Computed values

Crystal & Space group & Functional & Result & observed \\
\hline
FeSi-type GaPd & - & LDA & D$_{calc}$ 10.36 g cm⁻³; total density of states (TDOS) at E$_F$ 0.26 per eV per atom & - \\
Rb2AuSb & Cmcm & r2SCAN+rVV10 & D$_{calc}$ 5.56 g cm⁻³; energy above the convex hull of competing phases -36 meV/atom; E$_{coh}$ per atom 2.64 eV per atom & - \\
InNaO$_2$ & R$\bar{3}$m, rhombohedral & r2SCAN & D$_{calc}$ 5.68 g cm⁻³ & - \\
C14 YMg2 & P63/mmc & r2SCAN & D$_{calc}$ 2.92 g cm⁻³; energy above the convex hull of competing phases -6 meV/atom; E$_{coh}$ per atom 2.62 eV per atom; total density of states (TDOS) at E$_F$ 0.90 per eV per atom & - \\
NaCl-type ScC & - & r2SCAN & D$_{calc}$ 3.69 g cm⁻³; energy above the convex hull of competing phases 345 meV/atom; E$_{coh}$ per atom 6.07 eV per atom; total density of states (TDOS) at E$_F$ 0.68 per eV per atom & density 3.59 g/cm³ \\
LuSe$_3$ & Cmcm, orthorhombic & r2SCAN+rVV10 & D$_{calc}$ 6.84 g cm⁻³; energy above the convex hull of competing phases 137 meV/atom; E$_{coh}$ per atom 4.35 eV per atom; total density of states (TDOS) at E$_F$ 0.41 per eV per atom & - \\
Bi$_2$O$_2$BrCl$_3$ & P2$_1$/m, monoclinic & r2SCAN+rVV10 & D$_{calc}$ 6.07 g cm⁻³; energy above the convex hull of competing phases 31 meV/atom; E$_{coh}$ per atom 3.16 eV per atom & - \\
WTiK$_4$P$_4$ & I222, orthorhombic & r2SCAN+rVV10 & D$_{calc}$ 3.00 g cm⁻³; energy above the convex hull of competing phases 74 meV/atom; E$_{coh}$ per atom 3.75 eV per atom & - \\
Sr$_2$KNF$_2$ & P$\bar{3}$m1, trigonal & r2SCAN+rVV10 & D$_{calc}$ 3.98 g cm⁻³; energy above the convex hull of competing phases 2 meV/atom; E$_{coh}$ per atom 4.30 eV per atom & - \\
laitakarite (Bi$_4$Se$_3$) & R$\bar{3}$m, rhombohedral & r2SCAN & D$_{calc}$ 8.02 g cm⁻³; energy above the convex hull of competing phases 7 meV/atom; E$_{coh}$ per atom 2.69 eV per atom; total density of states (TDOS) at E$_F$ 0.05 per eV per atom & - \\
GaGeSe & P$\bar{3}$m1, trigonal & r2SCAN+rVV10 & D$_{calc}$ 5.10 g cm⁻³; energy above the convex hull of competing phases 15 meV/atom; E$_{coh}$ per atom 3.70 eV per atom & - \\
K3TlF4 & Pm-3m & LDA & D$_{calc}$ 4.59 g cm⁻³ & - \\
CaC2-type LuC$_2$ & - & r2SCAN+rVV10 & D$_{calc}$ 8.77 g cm⁻³; energy above the convex hull of competing phases 96 meV/atom; E$_{coh}$ per atom 7.01 eV per atom; total density of states (TDOS) at E$_F$ 0.22 per eV per atom & density 8.73 g/cm³ \\
LuOBr & P4/nmm, tetragonal & optB86b-vdW & D$_{calc}$ 7.64 g cm⁻³; energy above the convex hull of competing phases 18 meV/atom & - \\
SnCdBi$_2$O$_6$ & R3, rhombohedral & r2SCAN & D$_{calc}$ 8.49 g cm⁻³; energy above the convex hull of competing phases 40 meV/atom; E$_{coh}$ per atom 4.03 eV per atom & - \\
ZnFeInO4 & R3m & r2SCAN & D$_{calc}$ 6.03 g cm⁻³; energy above the convex hull of competing phases 10 meV/atom; E$_{coh}$ per atom 4.56 eV per atom & - \\